[rev-vdW-DF2] α-cristobalite SiO2(101) with 4.9 single silanols per nm², band of the antisymmetric Hf-O stretch of O bonded to C and Hf (one mode per cell) at the reacting site after the step O-H* + Hf(OEt)4 → O-Hf(OEt)3* + EtOH, 1.6 nm² cell (remark: such values missed their lab check in r2SCAN+rVV10; the product may have lower forms): harmonic wavenumber = 494 cm-1